Within HSE06, ScSeCl (Pmmn, orthorhombic) is found to have a computed least direct gap of 2.33 eV.